Simulation summary

With r2SCAN + T-matrix and Boltzmann transport, we obtain for the point defect Ca_Si in 4H-silicon carbide (4H polytype, quasi-cubic (k) Si site, charge -2, no free-carrier scattering, 1e20 defects/cm³, 300 K, relaxation-time approximation) (remark: this method missed its lab check on dopants that give free carriers; the defect's scattering is probably a little low) a phonon frequency (below which 50% of the heat is carried) of 2.6 THz and a phonon mean free path (below which 50% of the heat is carried) of 1500 nm.